DFT results

TiAlN2 [I41/amd], Br trapped at a vacancy of N by r²SCAN+rVV10 on rescaled r²SCAN geometries (remark: not checked against measurements; the small cell strains the interstitial, raising its energy) => log10 of the vacancies per host atom needed to trap half of the Br (100 °C) -85.1, log10 of the vacancies per host atom needed to trap half of the Br (400 °C) -47.0, log10 of the vacancies per host atom needed to trap half of the Br (800 °C) -29.4
cubic Ni3Si [Pm-3m], Br bound to the Ni vacancy by r²SCAN+rVV10 on rescaled r²SCAN geometries (remark: not checked against measurements; the small cell strains the interstitial, raising its energy) => log10 of the vacancies per host atom needed to trap half of the Br (100 °C) -63.8, log10 of the vacancies per host atom needed to trap half of the Br (400 °C) -35.3, log10 of the vacancies per host atom needed to trap half of the Br (800 °C) -22.1